Computed values

LiCo3O4 [C2/m]; r²SCAN+U; magnetic moment per atom: 0.00 μB per atom